First-principles data

Q: What does DFT (r2SCAN) give for Si-site S impurity at the 90-degree Shockley partial dislocation in silicon (Fd-3m) (Burgers vector 1/6⟨112⟩, line along ⟨110⟩, glide plane (111), core structure: glide set, with the double-period reconstruction, one defect per 15.4 Å of line)?
A: The S nearest-neighbour distance at the dislocation core (q = 0) is 2.20 angstrom, the Löwdin Q(S), core site, charge state 0 is -0.21 e, the distance r from the core center, most stable site, charge state 0 is 0.6 angstrom and the percentage excess in Voronoi volume, in the pristine core, at its preferred site in charge state 0 is 0.8 %.

Task: estimate the DFT (r2SCAN) result for C-site S impurity at the 30-degree Shockley partial dislocation in carbon (Fd-3m) (Burgers vector 1/6⟨112⟩, line along ⟨110⟩, glide plane (111), core structure: glide set, with its core atoms paired along the line, one defect per 10.1 Å of line).
Answer: S nearest-neighbour distance at the dislocation core (q = 0) 1.74 angstrom, Löwdin Q(S), core site, charge state 0 0.99 e, distance r from the core center, most stable site, charge state 0 1.0 angstrom and percentage excess in Voronoi volume, in the pristine core, at its preferred site in charge state 0 9.2 %